With ωB97M-V/SMD//B3LYP-D4 with no outer waters, we obtain for aqueous [Co(C6H5N3)(H2O)5]²⁺ (octahedral, quartet, ligand bound by 1 ring N, protonated at ring N; ligand, in any protonation state: benzotriazole) a Wiberg bond order from Co to the ligand's ring N of 0.21, a lowest Wiberg bond order from Co to water of 0.15 and a highest Wiberg bond order from Co to water of 0.16.